{"formula": "ZrSSe", "sg": "P6₃mc, hexagonal", "case": "neutral selenium interstitial, calculated in a cell of 24 atoms", "xc": "PBE+D3(BJ)", "DOS near E_F (about ±0.4 eV) [states/eV per atom]": 0.347}
{"formula": "hafnium tin selenide (HfSn₃Se₈)", "sg": "P-3m1, trigonal", "case": "2D sheet, N = 3 layers", "xc": "optB88-vdW", "ionization potential [eV]": 6.19}
{"formula": "Ge₃Si₃N₈", "sg": "Pm, monoclinic", "xc": "PBE0", "calculated largest gap near E_F [eV]": 5.283, "calculated electronic gap between occupied and empty levels [eV]": 5.283}
{"formula": "NbW₂S₄Se₂", "sg": "Cm, monoclinic", "case": "2D sheet, 1L", "xc": "PBE+D3(BJ)", "nearest-neighbor distance averaged over all atoms [Å]": 2.445, "z_max − z_min of the atomic positions [Å]": 3.306, "cell length a [Å]": 3.265, "unit cell dimension b [Å]": 16.95}
{"formula": "Al8As7Sb", "sg": "Pm", "case": "neutral Al-on-As antisite (site 6 of 7), 32-atom cell", "xc": "TPSS", "remark": "doubtful: the moment doesn't fit the electron count, so bands are partly filled on this k-mesh", "net spin magnetisation per cell [μB]": 0.667, "maximum spin magnetic moment on a single atom [μB]": 0.052}
{"formula": "potassium sodium antimonide (K₂NaSb)", "sg": "P6₃mc, hexagonal", "xc": "MS2", "mean atomic volume [Å^3/atom]": 38.9}
{"formula": "hafnium molybdenum nitride (HfMoN₂)", "sg": "P-6m2, hexagonal", "xc": "PET-OMAD-S (machine-learned potential)", "K_0 [GPa]": 240}
{"formula": "copper silver iodide (CuAg₃I₄)", "sg": "P-43m, cubic", "xc": "WC", "directionally averaged hole effective mass (harmonic mean) [mₑ]": 0.429, "frequency of the highest optical mode at Γ in the computed cell [cm-1]": 156.7, "alloy formation enthalpy from the F-43m parent compounds CuI and AgI [meV/atom]": 2.479}
{"formula": "tantalum titanium nitride (TaTiN₂)", "sg": "P-6, hexagonal", "case": "bismuth on the tantalum site (3-fold site), 11.1% Bi-doped", "xc": "DFT (PBEsol)", "cell length a [Å]": 5.169, "unit-cell edge length c [Å]": 5.650, "average distance from the dopant site to its 3 nearest neighbors [Å]": 2.353, "relative change in volume per atom [%]": 1.798}
{"formula": "intermetallic CoTi", "sg": "Pm-3m, cubic", "xc": "r2SCAN meta-GGA", "remark": "doubtful", "DOS near E_F (about ±0.2 eV) [states/eV per atom]": 1.363, "mean Fermi speed [10⁵ m/s]": 3.245}
{"formula": "Cs2AgGaF6", "sg": "Fm-3m", "case": "(110) surface, 6.4 Å film", "xc": "DFT (PBE)", "nearest-neighbor distance averaged over all atoms [Å]": 2.184, "z_max − z_min of the slab's atomic positions [Å]": 5.430, "shortest interatomic distance [Å]": 1.863}
{"formula": "tantalum niobium oxide (TaNbO₅)", "sg": "Cm, monoclinic", "case": "(010) facet, 5.8 Å thick layer", "xc": "DFT (PBEsol)", "nearest-neighbor distance averaged over all atoms [Å]": 1.869, "z_max − z_min of the slab's atomic positions [Å]": 5.179, "shortest interatomic distance [Å]": 1.803}
{"formula": "YGa2N3", "sg": "P3m1", "case": "neutral Y vacancy, 24-atom cell, from the pure elements", "xc": "PET-OMat-S (machine-learned potential)", "energy of formation [eV]": 4.82}
{"formula": "intermetallic RuRh₃", "sg": "Pm-3m, cubic", "xc": "LDA (VWN)", "remark": "doubtful: it includes the strain energy of another functional's geometry", "mixing enthalpy (reference states: Ru and Rh, both in space group Fm-3m) [meV/atom]": 4.136}
{"formula": "Zn₃CdTeSe₂S", "sg": "Cm, monoclinic", "xc": "Stillinger-Weber (force field)", "mean atomic volume [Å^3/atom]": 24.7}
{"formula": "Ge₂STe(010) surface", "sg": "Cm, monoclinic", "case": "4.0 Å thick layer", "xc": "DFT (PBEsol)", "calculated electronic band gap [eV]": 1.01}
{"formula": "strontium calcium zinc phosphide (SrCaZn₄P₄)", "sg": "C2/m, monoclinic", "case": "(010) facet, 8.0 Å thick layer", "xc": "DFT (PBEsol)", "surface energy per unit area [J m⁻²]": 0.81}
{"formula": "copper indium oxide (CuInO₂)", "sg": "P3m1, trigonal", "case": "(11-20) facet, 5.1 Å thick layer", "xc": "revPBE", "surface energy per unit area [J m⁻²]": 0.58}
{"formula": "aluminum arsenide (AlAs)", "case": "(110) facet, 6.1 Å thick layer", "experiment": "AlAs (F-43m): electron affinity 3.5 eV (300 K)", "xc": "HSE06@PBE", "electron affinity χ [eV]": 4.82}
{"formula": "Zn2Sn2Se3Te3", "sg": "Cm", "case": "sheet, 2 layers", "xc": "PBE+D3(BJ)", "DOS near E_F (about ±0.2 eV) [states/eV per atom]": 0.346}
{"formula": "SnS2", "case": "neutral S-on-Sn antisite in a sheet, 36-atom cell", "xc": "AM05", "ionization potential [eV]": 6.58}
{"formula": "TaNbN", "sg": "P4/nmm", "xc": "DFT (PBEsol)", "remark": "without LO-TO splitting", "highest-frequency Γ mode without LO–TO splitting [cm-1]": 593}
{"formula": "zincblende TaC(110) surface", "case": "5.0 Å thick layer", "experiment": "TaC (Fm-3m): work function 3.8 eV", "xc": "DFT (PBEsol)", "electron work function [eV]": 4.10}
{"formula": "TiIrSi2", "sg": "Pmc21", "case": "(010) surface, 9.3 Å film", "xc": "DFT (PBEsol)", "electron work function [eV]": 4.81}